Calculated properties

- Y$_{3}$As$_{2}$S [Immm, #71]: DFT-r2SCAN highest vibration at Γ, without the longitudinal shift 248 cm⁻¹
- Y4C5 [Pbam]: DFT-r2SCAN highest vibration at Γ, without the longitudinal shift 1475 cm⁻¹
- CaPd2In [P63/mmc]: DFT-r2SCAN highest vibration at Γ, without the longitudinal shift 208 cm⁻¹